{"formula": "amorphous SiO₂ with a methylated surface, used as a model of SiOCH, having 2.8 Si-CH₃ and 1.4 OH per square nanometer", "case": "acetone adsorbed, cell footprint 1.45 nm²", "xc": "r2SCAN+rVV10", "remark": "not checked against measurements; one patch of a glass that a learned potential made; the slab may have a lower form", "energy of molecular adsorption, with negative values meaning bound [eV]": -0.83}